First-principles data

Within RPBE on rescaled rev-vdW-DF2 geometries, subsurface interstitial C under the Rh(110) surface (1.6 C atoms/nm², most stable site 2.15 to 4.3 Å deep) (remark: the same calculation in rev-vdW-DF2 missed its lab check on pure metals) is found to have an absorption energy (C referenced to gas-phase CH4 − 2 H2, negative = exothermic) of 2.36 eV and an energy relative to the C adatom of 0.90 eV. Within CCSD(T)//PBE0-D3(BJ), the gas-phase reaction GeCl4(AsH3) → GeCl4 + AsH3 (remark: not checked against measurements; a ligand is only loosely held) is found to have a BDE at 298 K of 3.3 kJ mol⁻¹. the gas-phase reaction Ag(NH2) → Ag + NH2 was studied in a collision-limit estimate on PBE0-D3(BJ) (remark: not checked against measurements), where its common logarithm of an upper bound on the high-pressure-limit rate constant in s⁻¹ at 200 °C equals -3.1, its common logarithm of an upper bound on the high-pressure-limit rate constant in s⁻¹ at 300 °C equals 0.2 and its common logarithm of an upper bound on the high-pressure-limit rate constant in s⁻¹ at 400 °C equals 2.4. Within r2SCAN, a Si dangling bond (backed by three O) near the interface of SiO2 on Si0.75Ge0.25(110) strained to Si (4.3 Å into the amorphous SiO2 from interface 2, total charge 0, reaction: Si• + HF → Si-F + H) (remark: one path at one site in one model; not checked against measurements) is found to have a barrier for the forward reaction of 0.72 eV, an energy of the transition state relative to the final state of 1.68 eV and an energy of reaction (final minus initial state) of -0.96 eV. Within PBE0-D3(BJ), the gas-phase reaction SbH2(NHMe) → SbH2 + NHMe (remark: not checked against measurements) is found to have a BDE at 298 K of 220.2 kJ mol⁻¹ and an entropy of reaction, ΔS_rxn (T = 298 K, P = 1 bar) of 163 J/(mol K). An O atom (neighbours Ga at 1.81 Å (which has 4 O), Ga at 1.90 Å (6 O), In at 2.02 Å (5 O); 2.5 Å from the defect) at an O vacancy holding one H (charge +1; as H on metal; the missing O was bonded to 2 In and 2 Ga; nearest metals Ga at 1.8 Å, Ga at 2.2 Å, In at 2.3 Å, In at 2.7 Å and Ga at 3.5 Å) in amorphous In-Ga oxide (In:Ga = 1:2) was studied in r2SCAN (remark: such values missed their lab check; a learned potential made the glass; includes a lasting rearrangement of the glass), where its ¹⁷O C_Q equals 5.44 MHz and its quadrupolar asymmetry parameter ηQ equals 0.07. Within PBEsol + Boltzmann transport with a constant mean free path, TiP2 in Pnma, #62 (r2SCAN-relaxed structure, b < a < c) (remark: the same calculation in r2SCAN missed its lab check; so anisotropic that a polycrystal's value can lie far from the mean) is found to have a low-field Hall coefficient R0 for H ∥ a at T = 295 K of -1.33 ×10⁻¹⁰ m³/C, an ordinary Hall coefficient for B ∥ b and ωcτ ≪ 1 at 295 K (RH < 0 for electrons) of -21.3 ×10⁻¹⁰ m³/C, an ordinary Hall coefficient R0 in the low-field limit (T = 295 K, H ∥ c, negative for electrons) of -11.0 ×10⁻¹⁰ m³/C and a direction-averaged ordinary low-field Hall coefficient RH at 295 K (negative for electrons) of -11.2 ×10⁻¹⁰ m³/C. Within transition-state theory on ωB97M-V//r2SCAN+rVV10, the reaction O-H* + Zr(NMe2)4 → O-Zr(NMe2)3* + HNMe2 (Zr(NMe2)4 = tetrakis(dimethylamido)zirconium) at a full inhibitor layer of (dimethylamino)trimethylsilane (bound by SiMe3(NMe2) + H* → SiC3H9* + C2H7N; 3.0 per nm²), less one molecule per cell, on hydroxylated monoclinic ZrO2(-111), with 4.5 bridging OH per nm² (1.33 nm² cell, gas at 10 Pa) (remark: not checked against measurements; a higher saddle may lie on the way; an unconfirmed saddle; with estimated vibrations) is found to have a log10(net TOF / s⁻¹) at 150 °C, without competing reactions of 3.7, a log10(net TOF / s⁻¹) at 250 °C, without competing reactions of 1.9 and a log10(net TOF / s⁻¹) at 350 °C, without competing reactions of 0.6.